Simulation summary

TASK predicts that a C dangling bond (backed by three Si, a C adatom over a second-layer C) with B in place of the C near the interface of SiO2 on the polar faces of 4H-SiC (0.4 Å into a-SiO2 from interface 1, SiO2/4H-SiC(0001) (Si face)) (remark: one site in one model; one charge is only metastable; the same calculation in HSE06 missed its lab check) has a thermodynamic transition level ε(+2/+1) relative to the 4H-SiC valence band maximum of -0.58 eV, a thermodynamic transition level ε(+2/0) relative to the 4H-SiC valence band maximum of -0.46 eV, a thermodynamic transition level ε(+1/0) relative to the 4H-SiC valence band maximum of -0.34 eV and a thermodynamic transition level ε(0/-1) relative to the 4H-SiC valence band maximum of 3.58 eV.